otherwise H-covered Si0.25Ge0.75(001)-2×1, reaction Cl* + H* → HCl(g) (recombinative desorption) at neighbouring atoms of two dimers in one row (Si-Cl and Si-H), 2.51 nm² cell by r2SCAN+rVV10 (remark: not checked against measurements; one random arrangement of the alloy) -> overall reaction energy, products separated 3.19 eV, energy of reaction to the adsorbed products (desorption not included) 2.97 eV, desorption energy of the gaseous product 0.22 eV
H loss from SiH3Cl* to give SiH2Cl* and H* on the Si-terminated (110) facet of Mo3Si already carrying 8.9 Si adatoms per nm², supercell area of 1.35 nm² by RPBE//rev-vdW-DF2 (remark: not checked against measurements) -> surface reaction energy ΔE, each adsorbate in its own cell -0.64 eV